Simulation summary

Ca₃VO₆ in Cmc2₁
functional: r2SCAN, with HSE06's ε∞
max. Gamma-point phonon frequency (incl. LO/TO splitting): 887 1/cm

Ba₄Bi₂O in I4mm
functional: r2SCAN with the gap of HSE06, with independent particles
largest principal static electronic refractive index n(0): 2.97
single-oscillator energy E0: 2.8 eV

Ag₂ZnSiTe₄ in I-4
functional: r2SCAN meta-GGA
ΔHf: -0.23 eV atom⁻¹

CaFe3Ti4O12 in Im-3
functional: r2SCAN+U, with HSE06's ε∞
max. Gamma-point phonon frequency (incl. LO/TO splitting): 774 1/cm
greatest of the three principal refractive indices: 2.40

cadmium metavanadate (CdV₂O₆) in C2/m
functional: HSE06 hybrid DFT
optical dielectric constant: 3.75
minimum optical phonon frequency at q = 0: 89 1/cm
max. Gamma-point phonon frequency (incl. LO/TO splitting): 1097 1/cm

Tl₂CdSiTe₄ in I-42m
functional: r2SCAN+rVV10
V/N: 31.5 Å^3/atom

ordered Ba₀.₅Sr₀.₅MoO₃(311) surface in Fm-3m
functional: r2SCAN meta-GGA
surface energy per unit area: 1.46 J/m2

Ag2In2GeS6 in Cc
functional: HSE06 hybrid DFT
theoretical electronic band gap: 2.02 eV
measured: band gap 2.3 eV (monoclinic)